DFT results

compound & space group & system & expt. & functional & remark & result \\
\hline
Sr2TeCl2 & R-3m & - & - & rev-vdW-DF2 & - & lowest optical phonon frequency at Γ (imaginary shown as negative) 65.77 1/cm \\
B₂LaV₂ & I4/mmm, no. 139 & - & - & PET-OMat-S (machine-learned potential) & - & heat of formation -0.14 eV per atom \\
H₃LiO₂ & C2/m, no. 12 & - & - & HSE06+D3 & - & calculated Eg 6.85 eV \\
Al₂MgO₆Sn & P3̄m1, no. 164 & P = 3 GPa & - & SCAN+rVV10 & - & median photon energy of the optical transitions 10.44 eV \\
CoNi₄ & I4/m, no. 87 & - & - & r2SCAN & - & mean atomic volume 10.5 A^3/atom \\
NiAg2CuIn2 & P3m1 & -1.5% biaxial strain in the (0001) plane & - & LDA & - & density of states within about 0.2 eV of the Fermi energy 0.307 states/eV per atom \\
BaLaNiO₆Ru & I4̄, no. 82 & - & - & HSE06 & doubtful: the run may have ended in a false, metastable or unconverged electronic or spin state & largest local spin magnetic moment μ_spin 1.711 Bohr magnetons \\
PbSr₅Te₆ & P3̄1m, no. 162 & - & - & PET-MAD-S 1.6 (machine-learned potential) & - & mean atomic volume 37.4 A^3/atom \\
Al₂U & Fd3̄m, no. 227 & ε_[001] = +1.6%, uniaxial & - & WC & - & density of states within about 0.2 eV of the Fermi energy 1.756 states/eV per atom; degree of spin polarisation around EF 35.95 %; largest local spin magnetic moment μ_spin 1.961 Bohr magnetons \\
VPtSe2Te2 & P-3m1 & - & - & r2SCAN+rVV10 & - & mean atomic volume 23.4 A^3/atom \\
wurtzite AsIn & P6₃mc, no. 186 & - & AsIn (F-43m): Poisson's ratio = 0.28 (polycrystal), Knoop hardness = 330 kgf/mm² (298 K), longitudinal speed of sound = 4.2 km/s, transverse speed of sound = 2.35 km/s, Debye temperature = 262 K & r2SCAN & - & C44 23.06 GPa; Poisson's ratio from the Hill-averaged bulk and shear moduli 0.289; hardness (Vickers, empirical estimate) 4.289 GPa; longitudinal wave speed cL in a polycrystal 4.160 km/s; S-wave velocity of the polycrystalline material 2.266 km/s; Debye characteristic temperature from elastic data 246.4 K \\
LaHfP2 & R-3m & - & - & AM05 & - & C13 84.59 GPa; C33 180.8 GPa; C44 96.54 GPa; Poisson's ratio from the Hill-averaged bulk and shear moduli 0.252; longitudinal wave speed cL in a polycrystal 5.184 km/s; S-wave velocity of the polycrystalline material 2.986 km/s \\
Cd₂Hg₄S₃Se₃ & P1, no. 1 & - & - & r2SCAN & doubtful: the gap is so narrow that the bands may be crossed or inverted & calculated Eg 0.08 eV \\
S₄Se₂TiZr₂ & P3m1, no. 156 & - & - & rev-vdW-DF2 & - & mean atomic volume 22.1 A^3/atom \\
CsPb₂Rb₃Sb₄ & Amm2, no. 38 & - & - & r2SCAN & doubtful & density of states within about 0.2 eV of the Fermi energy 0.764 states/eV per atom \\
HO₅PZn₂ & P1̄, no. 2 & - & - & r2SCAN & - & CBM effective mass 0.42 mₑ \\
Co₄CuSc₃ & R3̄m, no. 166 & - & - & r2SCAN & - & mean atomic volume 13.8 A^3/atom \\
LaMgPS & R-3m & - & - & PBEsol & - & lowest optical phonon frequency at Γ (imaginary shown as negative) 68.63 1/cm \\
SrTiNiAs2 & I-4m2 & on the lattice of SrVNiAs2 & - & PBEsol+DMFT & - & highest long-lived on-site d-electron moment in the paramagnetic (PM) phase 0.085 Bohr magnetons; max. d-shell μ_inst 1.625 Bohr magnetons; ratio of the quasiparticle effective mass to the band mass 1.280 \\
CuAg3V4O12 & Immm & +3% biaxial strain in the (001) plane & - & PBEsol & - & longest Cu bond length in the first coordination shell 2.039 Å; out-of-plane strain ε⊥ for the (001) orientation -2.403 % \\
Au₂CaSe₂ & P3̄m1, no. 164 & - & - & r2SCAN & doubtful & unit-cell edge length c 7.255 Å \\
C₂F₄ & P2₁/c, no. 14 & P = 2 GPa & - & r2SCAN+D3(BJ) & - & calculated smallest direct gap 5.737 eV \\
PbZn3SSe3 & Pmm2 & +1.5% uniaxial strain along [010], other dimensions held & - & r2SCAN & - & CBM effective mass 0.28 mₑ \\
Ta2Ru7Co & P3m1 & - & - & PET-OMat-S (machine-learned potential) & without LO-TO splitting & highest optical phonon frequency at Γ 250 1/cm \\